Simulation summary

Within r²SCAN+rVV10, the (11-21) surface of Zn5TeSe4 in P3m1 is found to have a surface energy σ of 0.5 J/m².
Li6 Nb1 O6 Rb1 in R-3m was studied in HSE06 hybrid DFT, where its a-axis lattice thermal conductivity at 300 K (BTE, HSE06) equals 6.32 W m⁻¹ K⁻¹, its κ$_{ph}$,b (300 K, HSE06 BTE) equals 6.32 W m⁻¹ K⁻¹, its κ$_{L}$ along c at 300 K (HSE06, phonon BTE) equals 6.81 W m⁻¹ K⁻¹, its phonon mean free path at 50% cumulative lattice thermal conductivity at 300 K (BTE, HSE06) equals 31.9 nm, its HSE06-BTE average κ$_{lat}$ at 300 K with no isotope scattering equals 6.58 W m⁻¹ K⁻¹ and its four-phonon scattering fraction for heat-carrying phonons at 300 K (BTE, HSE06) equals 6.6 %.
Within Boltzmann equation in r²SCAN, with Hf's mass set to 40, Ca6HfS8 in Fm-3m (temperature: 300, mass of: Hf, mass: 40.0) is found to have a directionally averaged κ$_{L}$ at 300 K from the r2SCAN phonon BTE with one element's mass altered of 5.87 W m⁻¹ K⁻¹, a largest principal value of the r2SCAN BTE lattice thermal conductivity tensor at 300 K with the mass of one element artificially altered of 5.87 W m⁻¹ K⁻¹, a smallest principal component of the lattice thermal conductivity tensor at 300 K from the Boltzmann transport equation with r²SCAN and a modified mass for one element of 5.87 W m⁻¹ K⁻¹, a κ$_{L}$,max/κ$_{L}$,min at 300 K (r²SCAN, BTE, mass of one element modified) of 1.00, a direction-averaged κ$_{L}$ at 300 K without isotope scattering (r2SCAN phonon BTE, modified atomic mass for one element) of 5.96 W m⁻¹ K⁻¹ and an average phonon linewidth-to-frequency ratio at 300 K from the r2SCAN Boltzmann transport equation with the mass of one element modified of 0.94 %.
Within r2SCAN meta-GGA, Ca1 Cd1 Sn1 in P-62m is found to have a density ρ of 5.67 g/cm^3, a signed distance to the hull of all other phases (positive above) of 14 meV per atom, an E$_{coh}$ of 2.72 eV atom⁻¹ and a density of states at the Fermi level of 0.11 per eV per atom.
Within Boltzmann equation in r²SCAN, Ga1 Lu1 O3 in P6$_{3}$cm is found to have a wave-like tunneling fraction of the lattice thermal conductivity at 300 K from the Boltzmann transport equation with r2SCAN of 4.03 %, a κ$_{L}$ anisotropy (max/min) at 300 K from the r²SCAN phonon BTE of 1.20, a lowest directional κ$_{L}$ at 300 K (r2SCAN) of 14.27 W m⁻¹ K⁻¹, a r2SCAN BTE mode-averaged phonon linewidth normalized by frequency at 300 K of 1.86 % and an isotropic average of the lattice thermal conductivity tensor at 300 K (Boltzmann transport, r2SCAN meta-GGA) of 15.21 W m⁻¹ K⁻¹.
Hf2 P1 Se2 in R-3m was studied in r²SCAN+rVV10, with independent particles, where its extinction coefficient k of the film at 365 nm equals 1.52 and its film refractive index at 365 nm equals 3.16.
Within r2SCAN meta-GGA, N6 W1 Zr3 in Cmc2$_{1}$ is found to have an atomic volume of 12 A^3/atom.
Within r2SCAN meta-GGA, Ca1 In2 in P6$_{3}$/mmc is found to have a Drude plasma frequency calculated with r2SCAN of 2.02 eV, a ρ(300 K) for 8 nm × 8 nm wire from r2SCAN of 85.0 micro-ohm cm, a phonon-limited resistivity at 77 K from the Ziman formula (r2SCAN) of 5.90 micro-ohm cm, a τ$_{Drude}$ (300 K, r2SCAN) of 38.9 fs, a r2SCAN relative temperature coefficient of the electron-phonon resistivity, d(ln ρ)/dT, at 300 K of 0.349 % per K and a ρ$_{max}$/ρ$_{min}$ over crystal directions in r2SCAN of 2.21.